DFT results

the fcc Cu(111) / 7.5 O atoms per nm² / fcc Cu(111) junction, listed from the bottom up, close-packed rows parallel, the two leads aligned
functional: DFT-r2SCAN
remark: an idealized interface
mean Bader charge of the interlayer's O atoms: -1.15 e
shortest O-Cu distance: 1.94 Å

bcc Mo(110) / 3.1 O atoms per nm² / hcp Ru(0001) junction, layers listed bottom to top, 14:15 commensurate supercell, up to 1.4% strain, close-packed directions misaligned by 11° between successive crystals
functional: DFT-r2SCAN
remark: an idealized interface
mean Bader charge of the interlayer's O atoms: -1.18 e
shortest O-Mo distance: 1.97 Å
shortest O-Ru distance: 3.29 Å

the Os2Al3-type Ru2Al3(110) / 3.2 O atoms per nm² / Os2Al3-type Ru2Al3(110) junction, listed from the bottom up, close-packed rows parallel
functional: DFT-r2SCAN
remark: an idealized interface
mean Bader charge of the interlayer's O atoms: -1.73 e
shortest O-Al distance: 1.74 Å
shortest O-Ru distance: 2.03 Å

interface between bcc Mo(110) and fcc Cu(111) containing 45.2 oxygen atoms per square nanometer, layers listed bottom to top, 11:14 commensurate supercell, up to 1.7% strain, close-packed directions misaligned by 4° between successive crystals
functional: DFT-r2SCAN
remark: an idealized interface; a lower structure may exist
mean Bader charge of the interlayer's O atoms: -1.08 e
shortest O-Cu distance: 1.90 Å
shortest O-Mo distance: 1.76 Å

the bcc W(110) / 28.2 O atoms per nm² / bcc W(110) junction, listed from the bottom up, close-packed rows parallel
functional: DFT-r2SCAN
remark: an idealized interface; a lower structure may exist
mean Bader charge of the interlayer's O atoms: -1.08 e
shortest O-W distance: 2.00 Å

Mo/Mo via interface, bcc (110) on both sides, with 44.5 O atoms/nm² at the interface, bottom layer named first, in-plane close-packed directions parallel
functional: DFT-r2SCAN
remark: an idealized interface; a lower structure may exist
mean Bader charge of the interlayer's O atoms: -1.11 e
shortest O-Mo distance: 1.77 Å

the hcp Ru(0001) / 7.3 O atoms per nm² / CsCl-type NiAl(110) junction, listed from the bottom up, matched at 13:7 surface cells, strained by up to 1.1%, close-packed rows parallel
functional: DFT-r2SCAN
remark: an idealized interface; a lower structure may exist
mean Bader charge of the interlayer's O atoms: -1.71 e
shortest O-Al distance: 1.76 Å
shortest O-Ni distance: 2.04 Å
shortest O-Ru distance: 2.23 Å